Calculated properties

When orthorhombic NbTa2Ge6 (#21) is calculated with r²SCAN, the V/N is 16.1 Å^3/atom. We ran r²SCAN on orthorhombic Zn4Cu3Zr2 (#69) and found that its V/N is 15.0 Å^3/atom.